formula, symmetry, theory, result
KNa(NO2)2, C2/m, r²SCAN, cell volume per atom 15.5 A^3/atom
LaTeCl, Pnma, r²SCAN, electron effective mass m* 0.51 mₑ
WReB, Ima2, isotropic Eliashberg theory in PBEsol, isotropic Migdal–Eliashberg critical temperature 5.8 K
Hf3O, P63/mmc, r²SCAN, cell volume per atom 17.2 A^3/atom